First-principles data

GGA-PBEsol predicts that Sc2CuGa8 (P4/mmm) has a DOS within ~0.4 eV of EF of 0.375 states/eV per atom.

WC gives O5SeV (Pnma) (remark: doubtful) a DOS within ~0.4 eV of EF of 0.193 states/eV per atom and a DOS spin polarization near EF of 86.66 %.